Computed values

ZrPd2Sn (Fm-3m) | r2SCAN | volume 17.9 Å³/atom
Al3IrFe2 (P4/mmm, No. 123) | PET-OMat-S (machine-learned potential) | volume 12.5 Å³/atom
La2GaAlSi4 (Amm2) | PET-MAD-S 1.6 (machine-learned potential) | volume 20.1 Å³/atom
PbTlBr3 (Cmcm, No. 63) | r2SCAN | volume 35.2 Å³/atom
Ni16RhIr3W4 (P-43m, No. 215) | MACE-MPA-0 (machine-learned potential) | volume 12.0 Å³/atom
Y2Ba2SbAs (Cmcm, No. 63) | MACE-MPA-0 (machine-learned potential) | volume 34.3 Å³/atom
Pd5Ag4Zn (P4/mmm) | r2SCAN | volume 15.6 Å³/atom
Mo2Nb2O11 (R-3m, No. 166) | MACE-MPA-0+D3(BJ) (machine-learned potential) | volume 16.9 Å³/atom